- AlCuMg2Se4 [No. 121]: r²SCAN powder d 0.93 pm/V, largest d with pump and harmonic polarised alike 1.27 pm/V, Miller ratio 0.011 pm/V
- Sc3Co2IrSn3 [P-62m], 193Ir Mössbauer spectrum: r²SCAN quadrupole splitting (Ir) 4.38 mm/s, field gradient Vzz (Ir) 28.4 ×10²¹ V/m², field gradient's asymmetry (Ir) 0.05
- In4PbSr3 [No. 63], electron transport: r2SCAN with spin–orbit coupling (remark: The undoped crystal's own electrons and holes change the coefficient by 10 μV/K or more up to 10²¹ per cm³ at 300 K, up to 10²¹ at 600 K and up to 10²¹ at 900 K, and the second set's often at heavier doping and lower temperature too. Those values, of which some even have their sign reversed, hang on the overlap, and on giving electrons and holes the same relaxation time. r2SCAN can close a real gap. HSE06 gives these bands no gap) Seebeck coefficient at 600 K (doping 1e+18 per cm³) 2 μV/K, Seebeck coefficient at 600 K (doping 1e+19 per cm³) 2 μV/K, Seebeck coefficient at 600 K (doping 1e+20 per cm³) -1 μV/K
- S3Sr4 [No. 166]: r2SCAN+rVV10 states at Fermi level 0.18 per eV per atom, unenhanced Sommerfeld coefficient 3.01 mJ/(mol K²)
- NaNpRb2S4 [No. 10]: r2SCAN+rVV10 shifted to the HSE06 gap direct absorption at 589 nm 17 per μm
- Au3Rb2Tl [No. 51]: HSE06 with spin–orbit coupling undoped Seebeck coefficient with scattering by density of states (300 K) -2 μV/K
- K3BiF7 [Cm]: HSE computed band gap 1.43 eV
- Cd2SeTe(001) contacted by Nb3Sn: r2SCAN with HSE06 band edges (remark: this method failed its lab check) electron barrier 0.18 eV, hole barrier 0.92 eV